formula  space group  method  B_0 [GPa]
Ti4Mn  I4/m  r²SCAN  131